DFT results

compound; space group; system; method; remark; result
galena (PbS); Fm-3m; Cd-on-Pb substitution; r²SCAN+rVV10; -; Bader charge on Cd for defect charge state q = 0 1.00 e
cubic BN; -; Cd-on-B substitution; DFT (r2SCAN); this charge state isn't settled; "Bader charge on Cd for defect charge state q = +2 1.23 e; Bader charge on Cd for defect charge state q = +1 1.19 e; Bader charge on Cd for defect charge state q = -1 1.07 e"
CdF2(111); -; top Cd atom (originally bonded to 7 F) carrying 2 I (the surface has 2 F fewer), 1.50 nm² cell; r²SCAN+rVV10; a state may be metastable; "atoms-in-molecules (AIM) Bader charge of Cd 1.35 e; net Bader charge of all ligands -0.80 e; distance the Cd atom is displaced outwards 0.06 Å; bond length from the Cd atom to its nearest bonded surface atom 2.29 Å; number of bonds still linking the Cd atom to the surface 5"
GaSb; -; Cd-on-Ga substitution; r²SCAN+rVV10; -; Bader charge on Cd for defect charge state q = -1 0.26 e